Computed values

hexagonal Mg4MnRh [P6_222]
functional: DFT-PBE
a-axis lattice constant: 5.386 Å
c: 13.78 Å

orthorhombic SRO [Imma], +1.5% biaxial strain in the (001) plane
functional: DFT-PBE
a-axis lattice constant: 5.651 Å
unit-cell edge length b: 7.995 Å
c: 5.589 Å
calculated density: 6.226 g/cm³
mean nearest-neighbor separation: 2.107 Å
min. Ru–1NN distance: 2.008 Å
measured: unstrained SrRuO3 (orthorhombic, Pnma): density = 6.484 g/cm³